Q: What does r²SCAN+rVV10 give for NbSeBr3 (P2/c)?
A: The κ_L along the highest-κ direction at room temperature (r2SCAN, BTE) is 1.64 W m⁻¹ K⁻¹.

Q: What does r²SCAN+rVV10 give for HgS (mercury sulfide) (No. 15) (temperature: 300)?
A: The κ_L along the highest-κ direction at room temperature (r2SCAN, BTE) is 1.50 W m⁻¹ K⁻¹, the Tr(κ_L)/3 of the isotopically pure material at room temperature (BTE, r2SCAN functional) is 1.12 W m⁻¹ K⁻¹, the Γ_4ph/Γ_total of heat-carrying phonons at room temperature (r2SCAN, BTE) is 20.6 %, the mean free path above which phonons carry half of the heat at room temperature (Boltzmann transport, r²SCAN) is 10.2 nm, the r2SCAN phonon thermal conductivity in the a direction at room temperature from Boltzmann transport theory is 1.09 W m⁻¹ K⁻¹ and the κ_L along b at room temperature (r2SCAN, phonon BTE) is 0.85 W m⁻¹ K⁻¹.